rVV10 predicts that Cl replacing O (3-fold site) in orthorhombic copper metagermanate (1 in 24) (remark: not the ground state) has a ΔE_sub of 1.13 eV.
AM05 gives La replacing Hf in Co2HfSi2 (I4/mmm) (1 in 5) (remark: doubtful: it includes the strain energy of another functional's geometry) a ΔE_sub of 0.97 eV.
rVV10 predicts that Nb replacing Pt (site 5 of 5) in Pt5Se9Te (P1) (1 in 10) has a ΔE_sub of -0.23 eV.
MS-PBEl gives Cu replacing Co in Ta4RhCo (P4/mcc) (1 in 4) (remark: doubtful: it includes the strain energy of another functional's geometry) a ΔE_sub of 1.11 eV.
hybrid DFT (HSE06) gives W replacing Si (site 4 of 5) in 15R-carborundum (1 in 35) (remark: doubtful: it includes the strain energy of another functional's geometry) a ΔE_sub of 4.74 eV.
DFT (r2SCAN) predicts that Sn replacing Rh in PuRh3 (Pm-3m) (1 in 24) (remark: doubtful: the cells may be in different spin or electronic states, so their differences needn't come from the stated change) has a ΔE_sub of -18.50 eV.
DFT (r2SCAN) predicts that Ga replacing Al (5-fold site) in Ba2In5Al3 (C222) (1 in 9) has a ΔE_sub of -0.27 eV.
DFT (LDA) gives Pb replacing Al (site 2 of 3) in Al3B2P5 (R3m) (1 in 9) (remark: doubtful: it includes the strain energy of another functional's geometry) a ΔE_sub of 2.99 eV.
rVV10 predicts that Li replacing Ge (site 2 of 2) in ScGe2BiSe5 (P3m1) (1 in 8) has a ΔE_sub of -1.35 eV.
DFT (r2SCAN) predicts that Cl replacing Te (site 1 of 6) in HgZn2Te3 (Cm) (1 in 18) (remark: doubtful) has a ΔE_sub of 0.10 eV.
DFT (LDA) gives Cl replacing S (site 8 of 10) in Hf2ZrTi2S10 (P3m1) (1 in 30) (remark: doubtful: it includes the strain energy of another functional's geometry) a ΔE_sub of -0.57 eV.
optB86b-vdW predicts that Be replacing Ge in Hf3Ge2 (P4/mbm) (1 in 12) (remark: doubtful: it includes the strain energy of another functional's geometry) has a ΔE_sub of 1.39 eV.
SevenNet-0 (machine-learned potential) gives C substituting for Ga (site 2 of 2) in CaGa4O7 (C2/c) (1 in 8) a ΔE_sub of 3.56 eV.
SG4 predicts that Sb substituting for Te (site 4 of 4) in HgZn3Te4 (R3m) (1 in 16) has a ΔE_sub of 1.29 eV.
PET-OMat-S (machine-learned potential) gives Cd substituting for Ga (site 4 of 4) in InGa4Al3Sb8 (R3m) (1 in 16) a ΔE_sub of 0.48 eV.
SCAN+rVV10 predicts that Pb substituting for Ti (site 1 of 4) in Ti4VC2N3 (R3m) (1 in 16) (remark: doubtful: it includes the strain energy of another functional's geometry) has a ΔE_sub of 9.82 eV.
WC predicts that Sb replacing Sn in SnSi7 (I-42m) (1 in 4) (remark: doubtful: it includes the strain energy of another functional's geometry) has a ΔE_sub of 0.43 eV.
hybrid DFT (HSE06) gives Fe replacing Al (site 2 of 7) in MoAl4 (Cm) (1 in 24) (remark: doubtful: it includes the strain energy of another functional's geometry) a ΔE_sub of 1.28 eV.
vdW-DF predicts that La replacing Sr in LiSr3IrO6 (R-3c) (1 in 12) (remark: doubtful: it includes the strain energy of another functional's geometry) has a ΔE_sub of -1.80 eV.
DFT (r2SCAN) predicts that W replacing Ti in Ti4O5 (I4/m) (1 in 16) has a ΔE_sub of 4.66 eV.
TM predicts that Pt substituting for Si in wadsleyite (Mg2SiO4) (Imma) (1 in 8) (remark: doubtful: it includes the strain energy of another functional's geometry) has a ΔE_sub of 10.56 eV.
hybrid DFT (HSE06) gives Re replacing Co in PdCoO2 delafossite (1 in 7) (remark: doubtful) a ΔE_sub of 1.68 eV.
DFT (PBEsol) predicts that Bi replacing Ge (site 1 of 2) in germanium disulphide (GeS2) (Fdd2) (1 in 12) has a ΔE_sub of 1.38 eV.
r2SCAN+rVV10 predicts that Sb substituting for Ge (site 4 of 4) in Y3Fe2Ge7 (P2/m) (1 in 14) has a ΔE_sub of 0.43 eV.
DFT (r2SCAN) predicts that Ge replacing As (next to 4 Al) in GaAl3N2As2 (P3m1) (1 in 8) has a ΔE_sub of 1.47 eV.
hybrid DFT (HSE06) predicts that Ga replacing Ge in germanium(II) iodide (GeI2) (P6_3mc) (1 in 8) (remark: doubtful: it includes the strain energy of another functional's geometry) has a ΔE_sub of 0.10 eV.
hybrid DFT (HSE06) predicts that Mn replacing Co in CoAg (R-3m) (1 in 16) (remark: doubtful: it includes the strain energy of another functional's geometry) has a ΔE_sub of -2.37 eV.
r2SCAN+D3(BJ) predicts that Sb substituting for Ta in Ba2TaRuO6 (Fm-3m) (1 in 4) has a ΔE_sub of 6.47 eV.
hybrid DFT (HSE06) gives La replacing Ca in Ba3Ca (C2/m) (1 in 8) a ΔE_sub of 0.78 eV.
DFT (PBEsol) predicts that B replacing S in a sheet of CoTeS (1 in 12) has a ΔE_sub of 2.25 eV.
DFT (PBEsol) predicts that In replacing Sn (site 2 of 2) in Ca9Sn3O2 (P-3m1) (1 in 6) has a ΔE_sub of 1.12 eV.
DFT (PBEsol) predicts that Zn replacing Ga in La2InGa (P4/mmm) (1 in 8) has a ΔE_sub of 0.53 eV.